Simulation summary

Task: estimate the r²SCAN result for Au₄Ba₃Pd₄Pt in No. 3 (2/2 superlattice).
Answer: average distance d_avg from Pd to the 6 nearest atoms 2.804 angstrom and average distance d_avg from Au to the 6 nearest atoms 2.843 angstrom